Formula  Symmetry  Theory  Remark  Enthalpy of formation [eV per atom]
NbPtS4  P-3m1  r2SCAN+rVV10  doubtful: it includes the strain energy of another functional's geometry  -0.85